DFT results

formula  symmetry  theory  result
trigonal Ag₂ScAlO₄  P3̄m1  r2SCAN  nearest-neighbour Al–O distance 1.98 angstrom; nearest-neighbour Sc–O distance 2.07 angstrom; nearest-neighbour Ag–O distance 2.08 angstrom
monoclinic Pd₄InSn  C2/m  r2SCAN  nearest-neighbour Pd–In distance 2.77 angstrom; nearest-neighbour Pd–Sn distance 2.77 angstrom
rhombohedral La₄Ru₂Zn  R3̄m  r2SCAN  nearest-neighbour Ru–Zn distance 2.58 angstrom; nearest-neighbour La–Ru distance 2.96 angstrom
CePtAl  Pnma  r2SCAN  nearest-neighbour Pt–Al distance 2.62 angstrom; nearest-neighbour Ce–Pt distance 2.92 angstrom
triclinic V(SO₄)F  P1̄  r2SCAN+U  nearest-neighbour S–O distance 1.46 angstrom; nearest-neighbour V–F distance 1.93 angstrom
monoclinic BaAgBiS₃  P2₁/m  r2SCAN+rVV10  nearest-neighbour Ag–S distance 2.59 angstrom; nearest-neighbour Bi–S distance 2.78 angstrom; nearest-neighbour Ba–S distance 3.18 angstrom
cubic LiScPdIn  F4̄3m  r2SCAN  nearest-neighbour Li–In distance 2.83 angstrom; nearest-neighbour Li–Sc distance 2.83 angstrom; nearest-neighbour Sc–Pd distance 2.83 angstrom
orthorhombic Ba₄PbBr₁₀  Immm  r2SCAN+rVV10  nearest-neighbour Pb–Br distance 3.18 angstrom; nearest-neighbour Ba–Br distance 3.29 angstrom
cubic VRuRhGa  F4̄3m  r2SCAN  nearest-neighbour Ru–Ga distance 2.60 angstrom; nearest-neighbour V–Rh distance 2.60 angstrom; nearest-neighbour V–Ru distance 2.60 angstrom
tetragonal Nb₂Au  P4/nmm  r2SCAN  nearest-neighbour Nb–Au distance 2.82 angstrom; shortest Nb–Nb bond length 2.86 angstrom
SrNi2Rh3  P6/mmm  r2SCAN  nearest-neighbour Ni–Rh distance 2.51 angstrom; nearest-neighbour Sr–Ni distance 3.05 angstrom
triclinic C₁₂H₁₈N₄O₆U  P1̄  r2SCAN+rVV10  nearest-neighbour H–C distance 1.08 angstrom; nearest-neighbour C–O distance 1.26 angstrom; nearest-neighbour N–C distance 1.32 angstrom; nearest-neighbour U–O distance 1.79 angstrom
Al2SbP  P-4m2  r2SCAN+rVV10  nearest-neighbour Al–P distance 2.42 angstrom; nearest-neighbour Al–Sb distance 2.61 angstrom
monoclinic Rb₃UNp₂Se₆  C2/m  r2SCAN+rVV10  nearest-neighbour Np–Se distance 2.96 angstrom; nearest-neighbour U–Se distance 2.96 angstrom; nearest-neighbour Rb–Se distance 3.43 angstrom
hexagonal In₃Sb  P6₃/mmc  r2SCAN+rVV10  shortest In–In bond length 3.25 angstrom; nearest-neighbour In–Sb distance 3.27 angstrom
cubic KCe₂S₄  Fd3̄m  r2SCAN+rVV10  nearest-neighbour Ce–S distance 2.79 angstrom; nearest-neighbour K–S distance 2.99 angstrom